DFT results

Formula & Symmetry & Functional & Result \\
\hline
InSc$_2$CuS$_4$ & No. 10 & r²SCAN+rVV10 & density 4.10 g/cm³; energy above competing phases 52 meV/atom; cohesive energy 4.95 eV/atom \\
Si2SeS3 & P42/nmc & r²SCAN+rVV10 & density 2.76 g/cm³; energy above competing phases 30 meV/atom; cohesive energy 4.25 eV/atom \\
TiW10Mo3S & P4/nmm & r²SCAN & density 15.29 g/cm³; energy above competing phases 31 meV/atom; cohesive energy 7.14 eV/atom; states at Fermi level 0.40 per eV per atom \\
Pd$_4$Zr$_4$Hf$_3$ & No. 129 & GGA-PBEsol & density 10.59 g/cm³; energy above competing phases 15 meV/atom; states at Fermi level 0.60 per eV per atom \\
Al$_4$PdFe$_3$ & No. 123 & r²SCAN & density 6.09 g/cm³; energy above competing phases 42 meV/atom; cohesive energy 4.43 eV/atom; states at Fermi level 0.26 per eV per atom \\
IrNaSi & No. 129 & r²SCAN & density 7.10 g/cm³; energy above competing phases -1 meV/atom; cohesive energy 4.85 eV/atom; states at Fermi level 0.18 per eV per atom \\
BiLa$_2$O$_2$ & No. 63 & r²SCAN+rVV10 & density 7.38 g/cm³; energy above competing phases -89 meV/atom; cohesive energy 6.30 eV/atom \\
InZn$_3$NaTe$_5$ & No. 198 & r²SCAN+rVV10 & density 5.50 g/cm³; energy above competing phases 35 meV/atom; cohesive energy 2.71 eV/atom \\